Calculated properties

Calculations on Ag2 Cd1 S2 Se2 Sn1 in C2, no. 5 with r2SCAN+rVV10 yield an elastic constant (C11) of 70.5 GPa, an elastic constant (C12) of 49.0 GPa, an elastic constant (C13) of 45.0 GPa, an elastic constant (C22) of 61.7 GPa, an elastic constant (C23) of 51.4 GPa and an elastic constant (C33) of 71.4 GPa.

Calculations on CrRhO4 in I41md with r2SCAN+U yield a reflectance (450 nm) of 25 %, a reflectance (550 nm) of 19 %, a reflectance (633 nm) of 20 % and a reflectance (650 nm) of 22 %.

With DFT (r2SCAN), we obtain for B4 Cu1 La2 Ni4 in C2/m, no. 12 a formation energy of -0.5 eV/atom.

Calculations on NbRuB3 in Cmcm with DFT (r2SCAN) yield a nearest neighbours (B–B) of 1.78 Å, a nearest neighbours (Ru–B) of 2.17 Å and a nearest neighbours (Nb–B) of 2.44 Å.

Calculations on Au1 Ge2 In3 Y3 in P6̄2m, no. 189 with DFT (r2SCAN) yield a plasma frequency of 3.45 eV, a rms Fermi velocity of 4.39 ×10⁵ m/s, a resistivity times mean free path of 19.8 ×10⁻¹⁶ Ω m², a lowest plasma frequency of 3.00 eV, a highest plasma frequency of 3.65 eV and a resistivity times mean free path along best axis of 18.2 ×10⁻¹⁶ Ω m².

Calculations on Al1 Cu14 Pd1 in Amm2, no. 38 with DFT (r2SCAN) yield an electrons per atom (filled shells, Pd 4d) of 9.4, a band centre from the Fermi level (filled shells, Pd 4d) of -3.73 eV, an electrons per atom (filled shells, Cu 3d) of 9.8, a band centre from the Fermi level (filled shells, Cu 3d) of -3.03 eV, an electrons per atom (filled shells, Al 3p) of 2.7 and a band centre from the Fermi level (filled shells, Al 3p) of -4.26 eV.

With DFT (r2SCAN), we obtain for Co2 Ga4 Zr3 in C2/m, no. 12 a mean Bader charge (Zr) of 1.47 e, a mean Bader charge (Co) of -0.62 e and a mean Bader charge (Ga) of -0.80 e.

With r2SCAN+rVV10, we obtain for K5OBr2Cl in Immm a mean Bader charge (K) of 0.81 e, a mean Bader charge (O) of -1.51 e, a mean Bader charge (Br) of -0.84 e and a mean Bader charge (Cl) of -0.88 e.